Simulation summary

- reconstructed OH-terminated a-Al2O3 surface, recoil ejection of Al from the surface, Al atom 3.04 Å below the topmost atom, with 4 Al-O bonds to the surface, recoil along the outward surface normal, 1.11 nm² cell, 0 K: r2SCAN (remark: not checked against measurements; a learned potential made the glass) frozen-atom removal energy (to take neutral Al far away with every atom frozen) 16.86 eV
- bare Co(0001), surface Co atom (bonded to 9 Co, and to Cl of the adsorbate; 0.1 Å above the adsorbate-free surface's top heavy atom; one of 8 alike) beside the adsorbed product of the step TaCl5 → TaCl4* + Cl*, coverage 1.19 per nm²: PBEsol ΔSCF on r2SCAN+rVV10 geometries (remark: its lab check passed, but had no case like this; its calibration, in a metal, may not carry over; the product may have lower forms; about the mean of a spin-split line) core-level Co 2p3/2 binding energy (from the Fermi level, calibrated to one measured line) 778.13 eV
- amorphous oxide with a metal composition of In:Ga:Zn = 3:2:1, In atom (bonded to 6 O; 3.16 Å from the defect) at an O vacancy (charge 0; the missing O was bonded to 1 Ga and 3 Zn; nearest metals Zn at 1.6 Å, Ga at 1.7 Å, Zn at 2.3 Å, Zn at 2.5 Å and In at 3.2 Å): r2SCAN (remark: such values missed their lab check, which had only other elements; a learned potential made the glass) quadrupole coupling C_Q of ¹¹⁵In 196 MHz, field-gradient asymmetry η 0.87
- gallium zinc oxide (amorphous, 1 Ga per 1 Zn), O atom (bonded to 2 Ga and 2 Zn; to 2 Ga and 1 Zn without the defect; 3.04 Å from the defect) at an O vacancy (charge 0; the missing O was bonded to 2 Ga and 1 Zn; nearest metals Ga at 1.4 Å, Zn at 1.8 Å, Ga at 2.0 Å, Zn at 3.1 Å and Zn at 3.2 Å): HSE06 on r2SCAN geometries (remark: such values missed their lab check; a learned potential made the glass) quadrupole coupling C_Q of ¹⁷O 3.47 MHz
- SrF2 (111), reaction Sr* + F* + NH3(g) → Sr(NH2)* + HF(g) at a top Sr atom (originally bonded to 7 F), 1.29 nm² surface cell: ωB97M-V//r2SCAN+rVV10 (remark: not checked against measurements) reaction energy of the ligand's uptake 1.99 eV
- an N dangling bond (backed by two Si) with added H near the interface of SiO2 on Si3N4 (model 2), 5.1 Å into the amorphous Si3N4 from interface 1: HISS (remark: one site in one model; a lower structure may be missing; not checked against measurements) binding energy (positive if bound) relative to a free H atom (charge 0 before and after) 5.00 eV, binding energy (positive if bound) relative to a free H atom (Fermi level at the VBM of amorphous Si3N4) 4.37 eV, binding energy (positive if bound) relative to a free H atom (Fermi level at mid-gap of amorphous Si3N4) 4.01 eV, binding energy (positive if bound) relative to a free H atom (Fermi level at the CBM of amorphous Si3N4) 1.37 eV
- (001)-oriented polar orthorhombic Hf0.5Zr0.5O2 (space group Pca2_1) between short-circuited (110)-oriented tungsten electrodes, 8 cation planes thick, ordered alloy, bcc W strained to fit the film, abrupt single-domain model, polarization relative to cubic fluorite, Nb replacing the metal in the top electrode's first plane, P pointing toward the top interface: r2SCAN+rVV10 (remark: not checked against measurements) shift of the top interface's electron barrier from the unmodified interface's -0.84 eV
- MoCl5* + Al* → MoCl4* + AlCl* on Mo(321) (5.4 Al/nm² precoverage), surface cell area 1.11 nm²: r2SCAN+rVV10//rev-vdW-DF2 (remark: the same calculation in rev-vdW-DF2 missed its lab check on clean surfaces' barriers; it may split as it lands) activation barrier from the separately adsorbed reactants 0.21 eV
- Ge(110)-Cl surface, neutral Sb atom on Ge's site, 1.36 nm² surface cell: rev-vdW-DF2//r2SCAN+rVV10 (remark: r2SCAN+rVV10 missed its lab check; includes the strain of a crowded layer) segregation energy from the sixth atomic layer to the top atomic layer (negative if favourable) -0.42 eV, segregation energy from the sixth atomic layer to the second atomic layer (negative if favourable) -0.37 eV, segregation energy from the sixth atomic layer to the third atomic layer (negative if favourable) -0.11 eV, segregation energy from the sixth atomic layer to the fourth atomic layer (negative if favourable) -0.08 eV, segregation energy from the sixth atomic layer to the top atomic layer, with that site's Cl gone to the gas as ½ Cl2 (negative if favourable) -0.10 eV
- 4H-carborundum, Sc dopant on a Si site neighboring a N dopant on a C site, energetically preferred configuration in each charge state: HSE06 (remark: not checked against measurements) relaxation volume (charge 0) 6.4 Å³, slope of the formation energy with tensile biaxial strain in the (001) plane (charge 0) -234 meV/%, slope of the formation energy with tensile strain under uniaxial stress along [100] (charge 0, minimum over orientations) -108 meV/%, slope of the formation energy with tensile strain under uniaxial stress along [100] (charge 0, maximum over orientations) -61 meV/%
- luzonite Ga0.75Al0.25As, Re dopant on an Al site, alloy with ordered site occupancies: HSE06 (remark: a charge may not be stable) lowest stable charge -1 e
- gallium mononitride (GaN), Mn dopant on a Ga site neighboring a Ca dopant on a Ga site, charge +1, spin 1, about Cs symmetry, nucleus: Mn with 4 N at 1.73 to 1.83 Å, part of the defect and with the most spin: PBEsol on HSE06 geometries (remark: not checked against measurements) quadrupole coupling eQVzz/h of ⁵⁵Mn 15.0 MHz
- α-cristobalite SiO2(101) surface with 4.9 single silanol groups per nm², band of the torsion of OH bonded to Si (mixed with the Mo-C stretch of C bonded to Mo and O; one mode per cell) at the reacting site after the step Mo(CO)6 → Mo(CO)5* + CO, cell area 1.6 nm²: r2SCAN+rVV10 (remark: the product may have lower forms; less sure, as it couples to atoms that were held) share of the named motion in the band 61 %
- substitutional Mg on Si sites at the WSi2(110)/TiN(111) interface (tetragonal WSi2, Ti-terminated TiN), 1 solute per 0.71 nm², 4:9 surface unit cell match, twist angle 0.2°, TiN strain 1.2% and 0.4%: PBEsol (remark: not checked against measurements; an idealized interface, with no sites tried inside the TiN) segregation energy from a substitutional site in bulk WSi2 (negative if bound) (most stable site) 0.09 eV
- near-interface C dangling bond (C_3 back-bonds) at SiO2/diamond(111), 0.9 Å into the diamond from interface 2: HISS (remark: one site in one model; the same calculation in HSE06 failed its lab check on Si and SiC) effective correlation energy U (charge 0) 3.60 eV
- hexagonal lanthanum sesquioxide, Cu dopant on a La site, charge +2, spin 1, about C1 symmetry, nucleus: La with 7 O at 2.29 to 2.70 Å, 2.69 Å from the atom with the most spin: HSE06 (remark: a lower, rearranged state exists; the isotropic part lacks core polarization) isotropic ¹³⁹La hyperfine coupling a -6.05 MHz, axial ¹³⁹La hyperfine coupling b (A∥ = a + 2b) 14.4 MHz